Calculated properties

According to DFT-HSE06, W on Si's site in diamond cubic Si in Fd-3m (remark: a charge may not be stable) has a maximum stable charge state of 0.00 e and a lowest stable charge state of -1 e.
According to RPBE, carbon at a substitutional site in diamond-cubic germanium in Fd3̄m, No. 227 (at the measured lattice, charge 0, Td symmetry) has a mean C–Ge distance over 4 neighbors of the defect C atom in a 64-site cell with one k-point of 2.104 Å.